Computed values

trigonal scandium copper gallium oxide (ScCu2GaO4) in P312, trigonal by DFT-PBEsol => volume per atom 11.7 Å³/atom